First-principles data

Formula & Space group & System & Theory & N(E) within ~0.2 eV of E$_{F}$ [states/eV per atom] \\
\hline
TaMoS4 & P-6m2 & -3.6% biaxial strain in the (0001) plane, other dimensions held & DFT-LDA & 0.395 \\